First-principles data

amorphous InGaZnO4 of low density (5.24 g/cm³), O atom (of a hydroxyl; neighbours Ga at 1.94 Å (which has 5 O), In at 2.31 Å (6 O); H at 0.968 Å; 0.97 Å from the defect) at interstitial H (charge +1; as a hydroxyl; nearest metals Ga at 2.4 Å, Ga at 2.6 Å, In at 2.8 Å, In at 3.1 Å and Zn at 3.3 Å), 1 eV broadening, energy scale calibrated to ZnO's measured peak | r2SCAN with half a core hole (remark: not checked against measurements; a learned potential made the glass; includes a lasting rearrangement of the glass) | O K-edge absorption cross section at the 1st of 4 peaks 1.00 Mb | O K-edge XAS intensity at the top of peak 2 of 4 (as a cross section) 1.01 Mb | photoabsorption cross-section σ at the 3rd of 4 O K-edge peaks 1.11 Mb | σ_peak (O K-edge, peak 4 of 4) 0.49 Mb